According to DFT-PBEsol, Ti4Ru2Fe4Ir2ZnGa3 (space group Fmm2) has a mean nearest-neighbour (NN) distance of zinc for a coordination number of 8 of 2.570 angstrom.